DFT results

Task: estimate the r²SCAN result for Cu2HfS3(0 1 0) (P2_1/m) (7.3 Å film).
Answer: E_vac − E_CBM 3.84 eV

Q: What does rev-vdW-DF2 give for a neutral tantalum-on-titanium antisite defect (TaTi) in Ti2Ta4Nb (P-1) (35-atom cell)?
A: The mean density of states in a window of roughly ±0.4 eV centred on EF is 1.419 states/eV per atom.

Experimentally, YSi2 (I41/amd) has a = 4.04, c = 13.42 Å (alpha-ThSi2 type).
Q: What does PBEsol give for tetragonal YSi2?
A: The lattice parameter a is 3.915 Å and the unit-cell parameter c is 14.63 Å.

Q: What does HSE06 give for LuAu3 (Pmmn)?
A: The formation energy from the elements is -0.71 eV atom⁻¹.

Q: What does optB88-vdW give for a gold-for-nickel substitution (AuNi) in CuNiP (F-43m) (1 in 8)?
A: The mean density of states in a window of roughly ±0.4 eV centred on EF is 0.579 states/eV per atom.

Task: estimate the r²SCAN result for a neutral Ga vacancy (site 3 of 4) in Ga6PAs5 (R3) (24-atom cell).
Answer: calculated width of the largest electronic gap close to EF 0.784 eV and calculated HOMO-LUMO energy gap ΔEHL 0.000 eV

Task: estimate the PBEsol result for In2GaPSb2 (I-4m2) (remark: without LO-TO splitting).
Answer: highest Γ-point phonon frequency 283 1/cm

Task: estimate the SevenNet-l3i5 (machine-learned potential) result for HfIn2 (I41/amd).
Answer: formation energy from the elements -0.12 eV atom⁻¹

Q: What does r²SCAN give for a scandium-for-hafnium substitution (ScHf) (next to 2 Au, 6 Hf and 5 Zn) in Hf4AuZn3 (Pmm2) (1 in 16)?
A: The ΔE_sub is -0.30 eV.

Q: What does r²SCAN give for a neutral iridium vacancy (VIr) (site 3 of 3) in MgMo4Ir5 (P4/mmm) (40-atom cell)?
A: The mean density of states in a window of roughly ±0.4 eV centred on EF is 0.629 states/eV per atom.

Q: What does PBEsol give for LaScPd2Ga2(10-10) (P-3m1) (7.7 Å film)?
A: The mean density of states in a window of roughly ±0.2 eV centred on EF is 0.843 states/eV per atom.

Task: estimate the PBEsol result for ScIrGa2 (Cmcm).
Answer: formation energy from the elements -0.74 eV atom⁻¹

Q: What does revPBE0 give for a germanium-for-gallium substitution (GeGa) in MgGaAlO4 (C2/m) (1 in 6)?
A: The calculated width of the largest electronic gap close to EF is 3.270 eV, the calculated HOMO-LUMO energy gap ΔEHL is 1.784 eV, the net μ_spin per cell is 1 μB and the largest on-site spin moment is 0.241 μB.

Q: What does MACE-MPA-0 (machine-learned potential) give for ScHfRuCo (F-43m)?
A: The lowest zone-centre optic mode frequency (negative when imaginary) is 143.9 1/cm.

Q: What does r²SCAN give for Co4Pd3(1 1 0) (Immm) (10.5 Å film)?
A: The magnetic moment per atom is 1.22 Bohr magnetons per atom.

Task: estimate the r²SCAN result for a free-standing 2D crystal of SnGeBi4Te8 (P2/m) (1 layer).
Answer: electron effective mass m* 0.12 mₑ

Task: estimate the MACE-MPA-0 (machine-learned potential) result for the (100) surface of Sc5Ga2N7 (C2/m) (9.8 Å film) (remark: doubtful: the cell, or its vacuum, may be too small for this result).
Answer: surface formation energy 1.34 J/m^2

Q: What does r²SCAN give for a neutral arsenic vacancy (VAs) (8-fold site) in TaAs2 (C2/m) (36-atom cell, Ta-rich)?
A: The formation enthalpy is 2.26 eV.

Task: estimate the PBEsol result for Fe15PdB8 (Imm2).
Answer: mean density of states in a window of roughly ±0.4 eV centred on EF 0.813 states/eV per atom, spin polarization near the Fermi level -11.57 % and largest on-site spin moment 1.926 μB

Task: estimate the PBEsol result for Ru3Co3Ni2 (Pmm2).
Answer: magnetic moment per atom 0.64 Bohr magnetons per atom

Task: estimate the r2SCAN+SOC result for MgLaGa2Al(1 0 0) (I-4m2) (10.8 Å film).
Answer: work function 3.91 eV

Q: What does WC give for LiVF4(0 1 0) (Cmmm) (10.0 Å film)?
A: The work function is 5.13 eV.

Q: What does r2SCANh give for a titanium-for-mercury substitution (TiHg) in stannite-type Cu2HgGeS4 (1 in 5)?
A: The calculated HOMO-LUMO energy gap ΔEHL is 0.675 eV.

Task: estimate the LDA result for a free-standing 2D crystal of HfV2SnS8 (Pm) (1 layer).
Answer: magnetic moment per atom 0.15 Bohr magnetons per atom